First-principles data

NaGe₂N₃ in #36, hydrogen interstitial defect (Hᵢ) | r²SCAN, against HSE06's band edges | interstitial hydrogen's donor level below the conduction-band bottom: 0.51 eV | defect's acceptor level, above the valence-band top: 3.50 eV | defect's deepest level, from the nearer band edge: 0.51 eV
AcPt2Ge2 in I4/mmm | DFT (r2SCAN) | net magnetic moment: 0.0 μB/atom